DFT results

formula	space group	functional	permittivity at 633 nm (ε1)	permittivity at 633 nm (ε2)
YPd2O4	I41/a, tetragonal	r2SCAN	4.6	1.5
W5RhIr6	Immm, orthorhombic	r2SCAN	2.2	37
La4IrS3	I4/mmm, tetragonal	r2SCAN+rVV10	2.9	7.4
LaAg2Al2	P4/nmm	r2SCAN	-2.6	15
SbTeSe	C2/m, monoclinic	r2SCAN+rVV10	27	12
Hf6Ni2N	C2/m, monoclinic	r2SCAN	-1.6	19
TiRuIr6	P4/mmm	r2SCAN	-4.3	35
LaAu3Ga4	P4/mmm, tetragonal	r2SCAN	-1.2	20
Cu2CoO4	Fd-3m, cubic	r2SCAN+U	8.6	16
Sc3Co2	P-3m1	r2SCAN	3.3	21
γ′-NbCo3	-	r2SCAN	12	54
Sc2AgSn	P4/mmm, tetragonal	r2SCAN	2.1	11